{"compound": "Ga2AlBN2As2", "space_group": "Pm", "method": "r2SCAN+rVV10", "remark": "doubtful: it includes the strain energy of another functional's geometry", "energy of mixing ΔE_mix (reference states: GaAlNAs and GaBNAs, both in space group P3m1) [meV/atom]": 53.05}
{"compound": "Al3Ga4BN4As4", "space_group": "P3m1", "method": "r2SCAN+rVV10", "remark": "doubtful: it includes the strain energy of another functional's geometry", "energy of mixing ΔE_mix (reference states: GaAlNAs and GaBNAs, both in space group P3m1) [meV/atom]": 37.82}